Simulation summary

the reaction HI* → H* + I* on Ir(111) precovered with 7.8 Cl per nm² (1.03 nm² cell) was studied in harmonic transition-state theory on RPBE//rev-vdW-DF2 (remark: the layer rearranges into a higher form than its reference, and a lower one may exist; the search may have missed a lower arrangement of the layer; the reactant is unbound in this method, so this means little), where its log10 of the rate constant of the forward reaction in s⁻¹ at 200 °C equals 10.6, its log10 of the rate constant of the forward reaction in s⁻¹ at 300 °C equals 11.0 and its log10 of the rate constant of the forward reaction in s⁻¹ at 400 °C equals 11.3. SiH3Cl* → SiH2Cl* + H* on the Si-terminated CoSi2(111) surface with 6.3 CH2CHCH2/nm² preadsorbed (in-plane cell area 1.12 nm²) was studied in harmonic transition-state theory on rev-vdW-DF2 (remark: this method missed its lab check on clean surfaces' barriers; the surface itself rearranges; the barrier may be too high, as the path starts above the reactants' lowest state; the layer rearranges into a higher form than its reference, and a lower one may exist; the search may have missed a lower arrangement of the layer; a lower path may have been missed; DFT didn't follow the whole path), where its log10 of the rate constant of the forward reaction in s⁻¹ at 200 °C equals -11.2, its log10 of the rate constant of the forward reaction in s⁻¹ at 300 °C equals -7.4 and its log10 of the rate constant of the forward reaction in s⁻¹ at 400 °C equals -4.7. Within harmonic transition-state theory on r2SCAN+rVV10//rev-vdW-DF2, RuOF4* → RuF4* + O* on Ru(0001) precovered with 7.9 CO/nm² (in-plane cell area 1.02 nm²) (remark: the same calculation in rev-vdW-DF2 missed its lab check on clean surfaces' barriers; may be too fast, as any rise to the separated fragments isn't counted) is found to have a log10 of the rate constant of the forward reaction in s⁻¹ at 200 °C of 11.0, a log10 of the rate constant of the forward reaction in s⁻¹ at 300 °C of 11.4, a log10 of the rate constant of the forward reaction in s⁻¹ at 400 °C of 11.6 and a log10 of the probability of reaction per impinging gas molecule at 300 °C, provided the layer does not block it of 0.0. Within harmonic transition-state theory on rev-vdW-DF2, cyclo[C(CHCH3)CHCHCHCH]* → cyclo[C(CHCH2)CHCHCHCH]* + H* on the Al-terminated (100) surface of NiAl (remark: this method missed its lab check on barriers; the barrier may be too low, as DFT didn't follow the whole path) is found to have a log10 of the rate constant of the forward reaction in s⁻¹ at 200 °C of 4.4, a log10 of the rate constant of the forward reaction in s⁻¹ at 300 °C of 5.8, a log10 of the rate constant of the forward reaction in s⁻¹ at 400 °C of 6.8, a log10(k_rev/s⁻¹) at 300 °C, per site at unit coverages of 1.6 and a log10 of the reactive sticking probability at 300 °C of 0.0. Within harmonic transition-state theory on optB88-vdW//rev-vdW-DF2, the elementary step cyclo[CH(SiCl2)CHCHCHCH]* → cyclo[CH(SiCl)CHCHCHCH]* + Cl* on Si-terminated C49 TiSi2(021), axes a < c < b (remark: the same calculation in rev-vdW-DF2 missed its lab check on barriers) is found to have a log10 of the rate constant of the forward reaction in s⁻¹ at 200 °C of 9.4, a log10 of the rate constant of the forward reaction in s⁻¹ at 300 °C of 10.0, a log10 of the rate constant of the forward reaction in s⁻¹ at 400 °C of 10.4 and a log10(k_rev/s⁻¹) at 300 °C, per site at unit coverages of 5.2. Within harmonic transition-state theory on RPBE//rev-vdW-DF2, the reaction AlCpI2* → AlCpI* + I* on Al/Rh-terminated RhAl(110) (remark: an adsorbate's ring lies on the surface, and has nearly left its metal) is found to have a log10 of the rate constant of the forward reaction in s⁻¹ at 200 °C of 11.2, a log10 of the rate constant of the forward reaction in s⁻¹ at 300 °C of 11.4, a log10 of the rate constant of the forward reaction in s⁻¹ at 400 °C of 11.6 and a log10(k_rev/s⁻¹) at 300 °C, per site at unit coverages of 4.4. Within harmonic transition-state theory on RPBE//rev-vdW-DF2, the reaction Rh(CH2CHCH2)(CO)2* → Rh(CO)2* + CH2CHCH2* on Rh(111) precovered with 9.9 H per nm² (1.01 nm² cell) (remark: the barrier may be too high, as the path starts above the reactants' lowest state; may be too fast, as any rise to the separated fragments isn't counted) is found to have a log10 of the rate constant of the forward reaction in s⁻¹ at 200 °C of -4.5, a log10 of the rate constant of the forward reaction in s⁻¹ at 300 °C of -1.5, a log10 of the rate constant of the forward reaction in s⁻¹ at 400 °C of 0.7 and a log10 of the probability of reaction per impinging gas molecule at 300 °C, provided the layer does not block it of -8.9. breakdown of CHNH already adsorbed on Al/Ru-terminated RuAl(110) into CH* and NH* was studied in harmonic transition-state theory on rev-vdW-DF2 (remark: this method missed its lab check on barriers), where its log10 of the rate constant of the forward reaction in s⁻¹ at 200 °C equals 5.0, its log10 of the rate constant of the forward reaction in s⁻¹ at 300 °C equals 6.4, its log10 of the rate constant of the forward reaction in s⁻¹ at 400 °C equals 7.4 and its log10(k_rev/s⁻¹) at 300 °C, per site at unit coverages equals 0.6.